Computed values

| crystal | space group | functional | result |
|---|---|---|---|
| Y2SbO2 | I4/mmm | DFT-r2SCAN | hyperbolic bandwidth 1.95 eV; interband ε2 averaged over 800–2500 nm 0.19 |
| Au2CuAl | I-4m2 | DFT-r2SCAN | average net Bader charge per Au atom -0.98 e; average net Bader charge per Cu atom 0.16 e; average net Bader charge per Al atom 1.79 e |
| La2CuAu | P21/m | DFT-r2SCAN | nearest-neighbour bond length d(Cu–Au) 2.93 Å; nearest-neighbour bond length d(La–Cu) 3.09 Å |
| Eu2O2Br | C2/m | DFT-r2SCAN | 4p orbital population per Br atom (occupied states) 5.4; occupied Br 4p band centre relative to EF -4.49 eV |
| Zr2Be2Al | P4/mbm | DFT-r2SCAN | imaginary part of the interband dielectric function at 3 eV 12; imaginary part of the interband dielectric function at 5 eV 7.8 |
| CuScSb2S5 | Cmc21 | r2SCAN+rVV10 | E_above_hull 16 meV per atom; E_coh per atom 4.09 eV atom⁻¹; density ρ 4.29 g/cm3; formation enthalpy with spin-orbit coupling -0.829 eV atom⁻¹ |
| HfTiNi2Ge4 | P4mm | DFT-r2SCAN | plasma frequency 3.76 eV; rms Fermi velocity ⟨v_F²⟩^(1/2) 3.78 ×10⁵ m/s; ρλ 14.4 ×10⁻¹⁶ Ω m²; minimum plasma frequency 3.33 eV; ωp,max 3.96 eV; figure of merit ρλ along the optimal transport axis 12.9 ×10⁻¹⁶ Ω m² |
| Sc4SnC2Sb | P-6m2 | DFT-r2SCAN | Sc-3d N(EF) per eV per Sc atom 0.60; Sn-5s N(EF) per eV per Sn atom 0.029; Sn-5p N(EF) per eV per Sn atom 0.31; C-2p N(EF) per eV per C atom 0.017; Sb-5s N(EF) per eV per Sb atom 0.012; Sb-5p N(EF) per eV per Sb atom 0.27 |